DFT results

Formula	Space group	System	Method	Result
MnV5Si2	P-4m2, #115	+1.5% uniaxial deformation along [001]	mBEEF	average DOS within approximately ±0.2 eV of the Fermi level 0.638 states/eV per atom
CuRh8	I4/mmm, #139	-	vdW-DF2	average DOS within approximately ±0.2 eV of the Fermi level 2.074 states/eV per atom
Pb5Co2	R-3m, #166	-	optB88-vdW	average DOS within approximately ±0.2 eV of the Fermi level 0.682 states/eV per atom
tantalum diselenide	R-3m, #166	(0001) plane strained biaxially by -0.8%	r²SCAN+rVV10	average DOS within approximately ±0.2 eV of the Fermi level 0.507 states/eV per atom; avg. Fermi velocity vF 5.261 10⁵ m/s
Mo2Lu2C3	C2/m, #12	-	DFT (LDA)	average DOS within approximately ±0.2 eV of the Fermi level 0.320 states/eV per atom
Co5Ni3	Cmmm	+2.25% uniaxial strain along [100]	WC	average DOS within approximately ±0.2 eV of the Fermi level 1.103 states/eV per atom; spin polarization ratio near the Fermi energy -72.91 %; maximum site-projected spin moment 1.731 μ_B
InAl2GaCo3	C2/m, #12	(001) plane strained biaxially by -1.5%	DFT (PBEsol)	average DOS within approximately ±0.2 eV of the Fermi level 0.538 states/eV per atom; spin polarization ratio near the Fermi energy 1.82 %; maximum site-projected spin moment 0.300 μ_B; E_strained − E_unstrained 6.497 meV per atom; ⟨σ∥⟩ (tension positive) -5.066 GPa
GaZr6Si	P-6m2, #187	-	optB88-vdW	average DOS within approximately ±0.2 eV of the Fermi level 0.647 states/eV per atom